Calculated properties

When Chevrel-phase TmMo$_{6}$S$_{8}$ is calculated with r²SCAN, the unscreened Drude plasma energy is 1.49 eV, the minimum unscreened plasma energy over polarizations is 0.98 eV, the energy of the lowest plasmon mode is 21.86 eV, the solar-weighted absorptance of an optically thick sample is 60 %, the daylight transmittance of a 10 nm film is 24 % and the hyperbolic spectral bandwidth Δ(ħω) is 0.00 eV.

When RbKAs$_{2}$P (Fmmm) is calculated with r2SCAN+rVV10, the minimum As–P interatomic distance is 2.28 Å, the minimum K–As interatomic distance is 3.43 Å and the minimum Rb–As interatomic distance is 3.51 Å.

When zirconium rhodium phosphide (Zr$_{4}$Rh$_{12}$P) (Im$\bar{3}$m) is calculated with r²SCAN, the mean Bader charge on zirconium atoms is 1.78 e, the mean Bader charge on rhodium atoms is -0.62 e and the mean Bader charge on phosphorus atoms is 0.28 e.

We ran r²SCAN on Ta$_{3}$B$_{2}$S (P6$_{3}$/mmc) and found that its product of resistivity and electron mean free path along the least favourable axis is 20.4 ×10⁻¹⁶ Ω m².

We ran r2SCAN+rVV10 on C4H4Mo2N2O6 (Pbca) and found that its energy separation ΔE to the next valence band is 0.00 eV.

When Sr$_{3}$TeO$_{6}$ (R$\bar{3}$) is calculated with r2SCAN with spin–orbit coupling, the SOC-corrected r2SCAN band gap is 3.46 eV.

We ran r2SCAN+rVV10 on thallium titanium telluride (TlTi$_{2}$Te$_{4}$) (C2/m) and found that its unsigned on-site spin magnetic moment (Ti, w/ SOC) is 0.53 μ_B.

In experiments on La2NiO4 (phase not stated), the ordered moment is 1.68 μB (for Ni, neutron diffraction). When HTT La$_{2}$NiO$_{4}$ is calculated with r2SCAN+U, the maximum spin moment within an atomic sphere is 1.60 μ_B.

When rubidium cerium scandium sulfide (Rb$_{3}$CeSc$_{2}$S$_{6}$) (C2/m) is calculated with r2SCAN+rVV10, the DOS effective mass m$_{d}$* of the conduction band is 1.0 m_0, the effective density of states for electrons at T = 300 K is 2.7e+19 cm^-3, the ΔE to next CB (same spin) is 0.22 eV, the energy separation to the opposite-spin conduction band minimum is 0.05 eV, the m*$_{DOS}$,h is 21 m_0 and the effective density of states in the valence band at 300 K is 2.4e+21 cm^-3.

We ran r2SCAN shifted to the HSE06 gap on Sr$_{2}$Pb(OH)$_{8}$ (P2$_{1}$/c) and found that its static index of refraction (electronic only) is 1.71, its electronic dielectric constant is 2.93, its 589 nm refractive index is 1.74, its double refraction at long wavelengths is 0.019, its Δn at 589 nm is 0.020 and its Abbe's number is 36.

We ran r²SCAN on yttrium magnesium nitride (Y$_{2}$MgN) (P6$_{3}$/mmc) and found that its G is 34.5 GPa, its elastic modulus is 88.1 GPa, its Poisson's coefficient ν is 0.27, its density is 4.06 g/cc, its bulk modulus B is 64.5 GPa and its A$_{U}$ is 1.9.

We ran r²SCAN on the Y-Rh-Pt-In compound Y$_{2}$RhPt$_{3}$In$_{2}$ (P3m1) and found that its atomic volume is 20.0 Å³/atom.